DFT results

compound & space group & system & theory & remark & result \\
\hline
the gas-phase dissociation RuF(CO)⁺ → Ru(CO) + F⁺ & - & - & ωB97M-V//ωB97X-D3(BJ) & not checked against measurements; a ground state's spin is unsure & dissociation energy at 0 K 13.18 eV \\
bare W(110) & - & one impact of a neutral 25 eV F atom, incident along the normal, aimed at a point 0.1 Å from the highest W atom, on a line that passes 0.10 Å from W at the top and 1.48 Å from W 2.1 Å below the top, slab at 0 K, depths below the host's highest atom, negative above it & r²SCAN molecular dynamics & the pseudopotentials make the closest collision's repulsion too high; one trajectory, not a mean & kinetic energy of the slab (at 23.2 fs) 7.22 eV; kinetic energy of the slab (at 63.8 fs) 3.27 eV; kinetic energy of the slab (at 147.8 fs) 3.28 eV \\
sinoite (disilicon dinitride oxide) & - & interstitial manganese atom & r2SCAN & this charge state isn't settled & Bader charge of the Mn atom (defect charge -3) -0.44 e \\
C at the coincidence interface of Cu(111) with C-terminated 3C-SiC(-1-1-1) & - & 0.72 nm² of interface per solute atom, surface cell ratio 13:9, relative rotation 13.9°, residual SiC strain -1.4% / -1.4% & RPBE & the same calculation in r2SCAN missed its lab check; an idealized interface, with no sites tried inside the SiC & Rice-Wang change in the work of separation per solute atom (negative if embrittling) (solute on the Cu fracture surface) -0.05 eV \\
hexagonal TaSi$_{2}$ (tantalum disilicide) & P6$_{2}$22, hexagonal & titanium hopping between interstitial positions & PBEsol on r²SCAN geometries & not checked against measurements & migration barrier (along [001]) 0.53 eV; migration barrier (in all three dimensions) 0.61 eV; solution energy at the highest saddle (against bulk Ti) 5.11 eV \\
beta′-ZnCu & - & - & r²SCAN + spin-orbit coupling & not checked against measurements & product ρλ of resistivity and mean free path (constant mean free path) 7.12 ×10⁻¹⁶ Ω m² \\
amorphous In-Zn-O with In:Zn = 2:1 & - & O atom (bonded to 2 In and 1 Zn; to 3 In and 1 Zn without the defect; 3.06 Å from the defect) at interstitial H (charge -1; as a hydroxyl; nearest metals Zn at 2.5 Å, Zn at 2.6 Å, In at 2.6 Å, In at 2.6 Å and In at 2.8 Å) & r2SCAN & such values missed their lab check; a learned potential made the glass; it may ionize in a larger cell; metals trap two of the electrons, and in HSE06 such forms are almost never as stable as charge +1; includes a lasting rearrangement of the glass & quadrupole coupling C_Q of ¹⁷O 2.61 MHz; field-gradient asymmetry η 0.27 \\
SiF$_{2}$ adsorption on Si(100)-2×1 with a single H on each atom of every dimer & - & coverage 0.85 per nm², reacted: its Si on 2 Si, inserted into a surface bond, and in the surface 1 Si-Si bond opened & r²SCAN+rVV10 & not checked against measurements; other products may be lower & reactive adsorption energy from the gas (negative if exothermic) -1.95 eV \\
tBuNH2 adsorbed on hydroxylated monoclinic ZrO2(-111), with 4.5 bridging OH per nm² & - & non-dissociative adsorption, θ = 0.75 nm⁻² & ωB97M-V//r²SCAN+rVV10 & not checked against measurements & adsorption energy (negative if bound) -1.52 eV \\
isolated neutral Ar–Ru atom pair & - & lowest electronic state identified & scalar-relativistic r²SCAN & - & highest occupied orbital energy (0.25 Å apart) -5.63 eV; highest occupied orbital energy (0.3 Å apart) -4.89 eV; highest occupied orbital energy (0.35 Å apart) -5.68 eV; highest occupied orbital energy (0.4 Å apart) -5.41 eV; highest occupied orbital energy (0.45 Å apart) -6.03 eV; highest occupied orbital energy (0.5 Å apart) -6.08 eV \\
a Ti vacancy in a stack of orthorhombic Hf0.5Zr0.5O2 between TiN(111) electrodes & - & in the electrode's outer plane at interface 1, at a site bonded to 3 N + 1 O + 1 Zr, 6.3×10¹³ per cm² & HSE06 & one site in one model; the defect moves or rebonds away from this site; includes another atom's leaving its site; includes a wider rearrangement of the stack; another form of the defect shifts it differently; the oxide holds a little charge at the Fermi level; run without spin; only its sign was checked against measurements & shift of the electron barrier (positive if the effective work function rises) 0.30 eV \\
gas-phase dissociative ionization e⁻ + Et2S2 → CH3CH2SSCH2 + CH3⁺ + 2 e⁻ & - & parent molecule: diethyl disulfide & B2GP-PLYP-D3(BJ)//ωB97X-D3(BJ) & not checked against measurements & thermochemical threshold energy at 0 K 13.25 eV \\
amorphous InGaZnO_x (In/Ga/Zn molar ratio 2/1/2) & - & In atom (bonded to 5 O; 3.32 Å from the defect) at interstitial H (charge -1; as H on metal; nearest metals In at 1.9 Å, In at 2.0 Å, Zn at 3.1 Å, Zn at 3.2 Å and In at 3.3 Å) & r2SCAN & such values missed their lab check, which had only other elements; a learned potential made the glass; the structure isn't a minimum in HSE06; usually not the lowest form at this charge & quadrupole coupling C_Q of ¹¹⁵In 274 MHz; field-gradient asymmetry η 0.72 \\
diamond-cubic Ge & Fd-3m & Si on Ge's site next to interstitial H, at the measured lattice, charge -1, C3v symmetry, local vibrational mode: the 2nd highest of 3, a bend or wag of H across its bond to Si, 2-fold degenerate & PBEsol & the cell may be too small & harmonic wavenumber (64-site cell, one k-point) 759 cm-1 \\
α-AlF$_{3}$(01$\bar{1}$2) + 1 AlF$_{3}$ & - & ligand transfer F* + SiHCl(CH3)2 → Cl* + SiHF(CH3)2, which hands Cl to the added Al atom (originally bonded to 5 F), 1.92 nm² slab cell & rev-vdW-DF2//r²SCAN+rVV10 & not checked against measurements & adsorption energy before reaction (negative if bound) -0.94 eV; reaction energy (from the separated reactants to the separated products) 0.15 eV; reaction energy (from the separated reactants to the adsorbed products, before desorption) -0.03 eV; desorption energy of the gaseous product 0.18 eV; reaction energy (from the separated reactants to the separated products, in the surface's lowest form found) -0.05 eV \\
4H-carborundum & - & interstitial iridium atom, net magnetization 1 μB (q = +2), 0 μB (q = +1), metastable geometry for q = +2 & DD-r²SCAN & one charge is never the lowest (negative U); such barriers missed their lab check, and real ones can be far lower & Marcus capture barrier (hole capture at charge +1) 0.00 eV \\